Simulation summary

[r2SCAN+rVV10] amorphous SiO2 with 4.1 × 10¹⁴ OH groups/cm², reaction O-H* + InMe3 → O-InMe2* + CH4 (first ligand exchange), 1.45 nm² supercell (remark: one patch of a glass that a learned potential made; charges from the smooth valence density): QTAIM charge on the reacting O atom at the transition state = -1.48 e, QTAIM charge on the reacting H atom at the transition state = 0.51 e, QTAIM charge on the reacting In atom at the transition state = 1.30 e, QTAIM charge on the reacting C atom at the transition state = -0.49 e
[r2SCAN+rVV10] amorphous HfO2 with 6.7×10¹⁴ OH/cm², reaction Hf(NMe2)4 → HfC8H24N4(H)* (in which the surface's O-H bond parts, with what it took from the surface in brackets; Hf(NMe2)4 = tetrakis(dimethylamido)hafnium) at a full inhibitor layer of trimethoxy(propyl)silane (bound by Si(nPr)(OMe)3 + H* → SiC5H13O2* + CH4O; 2.5 per nm²), 1.19 nm² supercell (remark: an unconfirmed saddle; one patch of a glass that a learned potential made): Bader partial charge on the reacting O atom in the transition-state structure = -1.33 e, Bader partial charge on the reacting H atom in the transition-state structure = 0.56 e, Bader partial charge on the reacting N atom in the transition-state structure = -1.19 e
[r2SCAN+rVV10] amorphous Al2O3 with 7.2×10¹⁴ OH/cm², reaction O-H* + MoO2Cl2 → O-MoO2Cl* + HCl at a full inhibitor layer of methanethiol (bound by MeSH + OH* → CH3S* + H2O; 4.5 per nm²), 1.11 nm² supercell (remark: one patch of a glass that a learned potential made; the slab has a lower form): Bader partial charge on the reacting O atom in the transition-state structure = -1.30 e, Bader partial charge on the reacting H atom in the transition-state structure = 0.56 e, Bader partial charge on the reacting Mo atom in the transition-state structure = 2.54 e, Bader partial charge on the reacting Cl atom in the transition-state structure = -0.62 e
[r2SCAN+rVV10] clean NiO(100) slab, etch step *Ni + *OH + HBr(g) → *Ni-Br + H2O(g) (HBr turning OH into H2O; once the site has reacted with 1 HBr), 1.38 nm² surface cell (remark: no Hubbard U): net Bader charge on the reacting O atom at the saddle point = -1.26 e, net Bader charge on the reacting Br atom at the saddle point = -0.42 e, net Bader charge on the reacting H atom at the saddle point = 0.38 e